First-principles data

compound & symmetry & system & functional & result \\
\hline
copper(II) hexafluorozirconate & C2/m & (001) facet, 8.3 Å slab & PBEsol & surface energy per unit area 0.15 J m-2 \\
Nb-W-Pt compound Nb6WPt & I4/mmm & (100) facet, 6.9 Å slab & r2SCAN & E_vac − EF 4.40 eV \\
MoS3TaTe & P2/m & - & r2SCAN+rVV10 & lattice parameter a 5.798 Å; lattice parameter b 3.218 Å; c lattice constant 13.14 Å; mass per unit volume 6.800 g/cc; mean nearest-neighbour (NN) spacing 2.472 Å; β (conventional cell) 94.16 deg \\
juangodoyite Na2CuC2O6 & P21/c & Mn substituting for Na, 1 in 8 & PBEsol & substitutional energy 1.95 eV \\
Ag3SSe3Ta & R3m & neutral V_S defect, 32-atom cell, μi = μi(pure element) & PBEsol & ΔEf 2.62 eV \\
Cu-Al compound Cu2Al & - & (10-10)-oriented film, ≈11-Å-thick layer, film plane {211} in the underlying cubic frame, outermost Al exchanged for In & HSE06 & E_vac − EF 4.30 eV \\
V3W & Fm-3m & (110) surface, 6.4 Å film & LDA+SOC & N(E) within ~0.2 eV of EF 1.327 states/eV per atom \\
YScCu2O4 & P-3m1 & Zn substituting for Cu, 1 in 8 & HSE06 & calculated maximum bandgap in the neighbourhood of the Fermi energy 2.231 eV; calculated energy gap between occupied and unoccupied states 0.444 eV; total magnetic moment per cell 1 μB; largest single-site spin moment (m_max) 0.189 μB \\